r²SCAN gives Rh2PdSe4 (No. 12) a free-carrier plasma energy without interband screening of 3.29 eV, a minimum unscreened plasma energy over polarizations of 2.67 eV, a lowest plasmon frequency of 20.42 eV, a negative of the ratio of the real to the imaginary part of the permittivity at 633 nm of 0.01, a total solar absorptance of an opaque surface of 46 % and a visible light transmittance of a 10 nm film of 28 %. r²SCAN gives Ni2LaSi2N (No. 139) a free-carrier plasma energy without interband screening of 4.35 eV, a minimum unscreened plasma energy over polarizations of 3.20 eV, a lowest plasmon frequency of 15.94 eV, a total solar absorptance of an opaque surface of 50 %, a visible light transmittance of a 10 nm film of 47 % and a width of the hyperbolic region of 0.00 eV.